DFT results

When orthorhombic Ba$_3$Sb$_2$O (space group No. 63) is calculated with r²SCAN+rVV10, the absolute value of eQV_zz/h at the oxygen nucleus is 0.298 MHz and the highest NQR transition frequency for O is 0.084 MHz.
We ran DFT (r2SCAN) on orthorhombic Sr$_3$Cu$_4$Ge$_4$ (space group No. 71) and found that its volume per atom is 20.9 Å³ per atom.